Computed values

- beta-silicon nitride, N on the Si site (NSi), charge 0, spin 1/2, about C1 symmetry, nucleus: N with 3 N at 1.41 to 1.44 Å, part of the defect and with the most spin: PBEsol on HSE06 geometries a_iso(¹⁴N) 97.1 MHz, ¹⁴N dipolar HFCC A_dip (A∥ = A_iso + 2A_dip) 24.1 MHz, quadrupolar coupling constant C_Q for nitrogen-14 -5.82 MHz, atomic spin population (Voronoi partitioning) 0.385 electrons
- Si2N2O (space group Cmc21), O on N's site next to a vacancy of N, charge -1, spin 1/2, about C1 symmetry, nucleus: N with 3 Si at 1.71 to 1.80 Å, 3.77 Å from the atom with the most spin: HSE06 hybrid DFT a_iso(¹⁴N) 32.0 MHz, ¹⁴N dipolar HFCC A_dip (A∥ = A_iso + 2A_dip) 1.94 MHz, quadrupolar coupling constant C_Q for nitrogen-14 -2.30 MHz, asymmetry parameter η 0.08, atomic spin population (Voronoi partitioning) 0.055 electrons, s-projected spin magnetization within the atom's PAW sphere 0.010 electrons
- GaN (gallium nitride), pair made of a missing N atom and interstitial H (v_N–Hᵢ), charge +1, spin 1/2, about Cs symmetry, nucleus: N with 4 Ga at 1.90 to 1.95 Å, 4.76 Å from the atom with the most spin: PBEsol on HSE06 geometries (remark: this charge is never the stable one) a_iso(¹⁴N) 9.09 MHz, ¹⁴N dipolar HFCC A_dip (A∥ = A_iso + 2A_dip) 1.35 MHz, quadrupolar coupling constant C_Q for nitrogen-14 0.20 MHz, atomic spin population (Voronoi partitioning) 0.028 electrons
- AlN (aluminum nitride), N self-interstitial (Nᵢ), charge +2, spin 1/2, about C1 symmetry, nucleus: N with 1 N at 1.19 Å and 1 Al at 1.93 Å, part of the defect and with the most spin: HSE06 hybrid DFT a_iso(¹⁴N) 20.7 MHz, ¹⁴N dipolar HFCC A_dip (A∥ = A_iso + 2A_dip) 32.4 MHz, quadrupolar coupling constant C_Q for nitrogen-14 4.43 MHz, asymmetry parameter η 0.03, atomic spin population (Voronoi partitioning) 0.573 electrons, s-projected spin magnetization within the atom's PAW sphere 0.014 electrons